Formula, Space group, Functional, Remark, CBM effective mass [m0]
tetragonal CdCoS2, #115, r2SCAN+rVV10, not the ground state, 0.95
monoclinic Ba2CdCaSe4, #10, DFT-r2SCAN, -, 0.21
tetragonal RbMgAgTe2, #119, DFT-r2SCAN, -, 0.19
monoclinic Cs4Sn4BrCl11, #6, DFT-PBEsol, -, 0.88
orthorhombic K5H4Br, #71, DFT-PBEsol, -, 0.61
tetragonal CdBe4SSe4, #119, DFT-PBEsol, -, 0.47
triclinic MgGa2Te3Se, #1, DFT (LDA), -, 0.15
NaSrP, F-43m, rMGGAC, -, 0.83